Simulation summary

| Formula | System | Theory | Remark | ΔEB(In 3d) with respect to the pristine-film In average [eV] |
|---|---|---|---|---|
| amorphous InGaZnO4 (a-InGaZnO4) | In atom (with a share of the trapped electrons; neighbours O at 2.07, 2.19, 2.37, 2.37 and 2.46 Å; nearest metal Zn at 2.71 Å; 2.0 Å from the defect) at an O vacancy (charge 0; the missing O was bonded to 1 In and 3 Zn; nearest metals Zn at 1.7 Å, Zn at 1.9 Å, In at 2.0 Å, Zn at 2.5 Å and Ga at 3.5 Å) | HSE06 ΔSCF on r²SCAN geometries | not checked against measurements; a learned potential made the glass; it may ionize in a larger cell | -0.94 |